Ba$_{2}$BrFeO$_{3}$ (P4/nmm)
functional: r2SCAN+U+rVV10
energy above hull: 0.0 meV/atom
density: 5.85 g/cm³